Computed values

DFT (r2SCAN) predicts that Sn on Ga's site near the interface of amorphous Al2O3 on β-Ga2O3(-201) (0.5 Å into the β-Ga2O3 from interface 1) (remark: one site in one model; shallow levels aren't counted) has a stable charge across the gap of β-Ga2O3 of 1 e.